P-4m2 AlGaAs2(112) [zincblende (110)] on F-43m ScPtSb(110) | r2SCAN+rVV10 | ideal work of separation (W<sub>sep</sub>): 1.22 J/m² | minimum distance across the interface d<sub>min</sub>: 2.50 Å | interface dipole (ID): 0.377 eV
monoclinic NdS<sub>2</sub>(100)/orthorhombic Ag<sub>2</sub>SeO<sub>4</sub>(011) junction | r2SCAN+rVV10 with HSE06 band edges (remark: 4f levels left out) | valence band offset ΔE<sub>v</sub> (positive if lower in Ag<sub>2</sub>SeO<sub>4</sub>): 1.53 eV | conduction band offset ΔE<sub>c</sub> (positive if lower in Ag<sub>2</sub>SeO<sub>4</sub>): 0.513 eV